[DFT-r2SCAN] NbCoNiAl (space group P-43m): spin polarisation near the Fermi level = -24.44 %, largest on-site spin moment = 1.437 μB
[DFT (LDA)] Fe2Rh3Pt2Ni (space group Pmm2), with the lattice vectors of Fe2Co3Pt2Ni: spin polarisation near the Fermi level = -6.12 %, largest on-site spin moment = 2.631 μB
[DFT-PBEsol] AcMnTeO6 (space group P-31c): spin polarisation near the Fermi level = 63.70 %, largest on-site spin moment = 3.570 μB, ΔE relative to the P312 configuration = 30.69 meV atom⁻¹
[DFT-r2SCAN] Cr2Co3 (space group I4/mmm) (remark: doubtful): spin polarisation near the Fermi level = -9.51 %, largest on-site spin moment = 1.520 μB
[MS0] YFeSn (space group P4/nmm), with the lattice vectors of YFeGe: spin polarisation near the Fermi level = -1.07 %, largest on-site spin moment = 2.300 μB
[WC] Ba2RuPbS6 (space group P4/mmm), at 4 GPa (remark: doubtful): spin polarisation near the Fermi level = -43.24 %
[DFT-PBEsol] TmAuGe (space group P63mc): spin polarisation near the Fermi level = -89.48 %, largest on-site spin moment = 1.407 μB
[DFT-PBEsol] Cu6CoNi (space group P-6m2) (remark: doubtful): spin polarisation near the Fermi level = -27.74 %